First-principles data

crystal	symmetry	theory	shear modulus [GPa]	Young's modulus [GPa]
Ba3LaZr2Ti2N8	Cm	r2SCAN+rVV10	48	129